Computed values

When NbGa₃ (I4/mmm) (uniaxially strained by +0.8% along [001]) is calculated with GGA-PBEsol (remark: doubtful), the Drude plasma energy (mean over directions) is 2.312 eV and the Drude plasma energy (along c) is 2.455 eV.
We ran HSE06+D3(BJ) on SnMo3S6Te2 (P3m1) and found that its volume is 19.1 Å³ per atom.
We ran HSE on Nb₂Ir₃ (Immm) and found that its bulk modulus is 295 GPa.
When SrThBr₆ (R3̄) (+1% isotropic strain within the (0001) plane) is calculated with HSE06+BSE (remark: doubtful), the binding energy of the lowest direct exciton is 1.634 eV, the energy of the lowest bright exciton is 3.993 eV and the refractive index at 589 nm with excitons is 1.962.
When TaRhCoZn (I-4m2) (at 5 GPa) is calculated with GGA-PBEsol (remark: without LO-TO splitting), the top optical phonon is 239 cm⁻¹.
We ran GGA-PBEsol on LaPO₃ (R3m) (remark: doubtful) and found that its mean electron mass is 1.95 electron masses.
We ran GGA-PBEsol on Fr2AgBiBr2Cl4 (I4/mmm) and found that its volume is 32.3 Å³ per atom.
When GeSi₃ (P6̄m2) (-2% isotropic strain within the (0001) plane) is calculated with GFN1-xTB (tight binding), the energy relative to the unstrained cell is 10.43 meV/atom and the mean in-plane stress, positive in tension is -3.806 GPa.
We ran r²SCAN on RbYRuH₆ (F4̄3m) and found that its mean electron mass is 0.88 electron masses.
We ran HSE on RuPdAlGa (Pmmm) and found that its computed band gap is 0.00 eV.
When LaSnSbO₆ (P312) is calculated with r²SCAN, the volume is 14.3 Å³ per atom.
When Sc₃Sb₂ (R3̄m) is calculated with HSE, the density of states within about 0.2 eV of the Fermi level is 0.724 states/eV per atom.